DFT results

Crystal	Symmetry	System	Method	Result
CaNi$_{2}$Ir$_{3}$	P6/mmm, No. 191	Ir-193 Moessbauer spectrometry	r2SCAN	iridium quadrupole splitting Δ -2.65 mm/s; main component V$_{zz}$ of the EFG tensor at Ir -17.1 ×10²¹ V/m²; Ir-site field-gradient asymmetry parameter 0.15
La8CoIrAu2	P2/m	193Ir Mössbauer spectrum	r2SCAN	iridium quadrupole splitting Δ 6.79 mm/s; main component V$_{zz}$ of the EFG tensor at Ir 42.2 ×10²¹ V/m²; Ir-site field-gradient asymmetry parameter 0.51
Fe$_{6}$IrGe	R-3m, No. 166	Ir-193 Moessbauer spectrometry	r2SCAN	iridium quadrupole splitting Δ -0.48 mm/s; main component V$_{zz}$ of the EFG tensor at Ir -3.09 ×10²¹ V/m²; Ir-site field-gradient asymmetry parameter 0.00
V$_{4}$CoIr$_{4}$	I4/mmm, No. 139	Ir-193 Moessbauer spectrometry	r2SCAN	iridium quadrupole splitting Δ 0.64 mm/s; main component V$_{zz}$ of the EFG tensor at Ir 4.10 ×10²¹ V/m²; Ir-site field-gradient asymmetry parameter 0.24
VWNiIr	Pmmm, No. 47	Ir-193 Moessbauer spectrometry	r2SCAN	iridium quadrupole splitting Δ -1.92 mm/s; main component V$_{zz}$ of the EFG tensor at Ir -11.8 ×10²¹ V/m²; Ir-site field-gradient asymmetry parameter 0.58
Na$_{2}$Au$_{2}$Zn	Immm, No. 71	Au-197 Moessbauer spectrometry	r2SCAN	gold quadrupole splitting Δ -3.89 mm/s; main component V$_{zz}$ of the EFG tensor at Au -34.1 ×10²¹ V/m²; Au-site field-gradient asymmetry parameter 0.68
AcAu$_{3}$Sc$_{4}$O$_{12}$	Im-3, No. 204	Au-197 Moessbauer spectrometry	r2SCAN	gold quadrupole splitting Δ 0.86 mm/s; main component V$_{zz}$ of the EFG tensor at Au 7.54 ×10²¹ V/m²; Au-site field-gradient asymmetry parameter 0.67
Sr$_{3}$CdIrO$_{6}$	R-3c, No. 167	Ir-193 Moessbauer spectrometry	r2SCAN	iridium quadrupole splitting Δ -4.23 mm/s; main component V$_{zz}$ of the EFG tensor at Ir -27.3 ×10²¹ V/m²; Ir-site field-gradient asymmetry parameter 0.16
La2RhPdAu	P21/m	197Au Mössbauer spectrum	r2SCAN	gold quadrupole splitting Δ 2.55 mm/s; main component V$_{zz}$ of the EFG tensor at Au 23.9 ×10²¹ V/m²; Au-site field-gradient asymmetry parameter 0.14
Sr$_{3}$IrZn	Pmmn, No. 59	Ir-193 Moessbauer spectrometry	r2SCAN	iridium quadrupole splitting Δ 1.72 mm/s; main component V$_{zz}$ of the EFG tensor at Ir 11.1 ×10²¹ V/m²; Ir-site field-gradient asymmetry parameter 0.07
Pt2AuZn3	P4/mmm	197Au Mössbauer spectrum	r2SCAN	gold quadrupole splitting Δ 1.17 mm/s; main component V$_{zz}$ of the EFG tensor at Au 11.1 ×10²¹ V/m²; Au-site field-gradient asymmetry parameter 0.00
Ti$_{2}$Mn$_{2}$CoIrGe$_{2}$	P-4m2, No. 115	Ir-193 Moessbauer spectrometry	r2SCAN	iridium quadrupole splitting Δ 0.29 mm/s; main component V$_{zz}$ of the EFG tensor at Ir 1.86 ×10²¹ V/m²; Ir-site field-gradient asymmetry parameter 0.00
Nb$_{4}$Rh$_{3}$Ir	Pmmm, No. 47	Ir-193 Moessbauer spectrometry	r2SCAN	iridium quadrupole splitting Δ -0.64 mm/s; main component V$_{zz}$ of the EFG tensor at Ir -4.08 ×10²¹ V/m²; Ir-site field-gradient asymmetry parameter 0.35
ScMgAu$_{2}$Si$_{2}$	P-6m2, No. 187	Au-197 Moessbauer spectrometry	r2SCAN	gold quadrupole splitting Δ 0.72 mm/s; main component V$_{zz}$ of the EFG tensor at Au 6.76 ×10²¹ V/m²; Au-site field-gradient asymmetry parameter 0.00
IrAgZn$_{2}$	P4/mmm, No. 123	Ir-193 Moessbauer spectrometry	r2SCAN	iridium quadrupole splitting Δ -2.12 mm/s; main component V$_{zz}$ of the EFG tensor at Ir -13.7 ×10²¹ V/m²; Ir-site field-gradient asymmetry parameter 0.00
Ba$_{8}$RhAgAu$_{2}$	P2/m, No. 10	Au-197 Moessbauer spectrometry	r2SCAN	gold quadrupole splitting Δ 0.68 mm/s; main component V$_{zz}$ of the EFG tensor at Au 6.32 ×10²¹ V/m²; Au-site field-gradient asymmetry parameter 0.31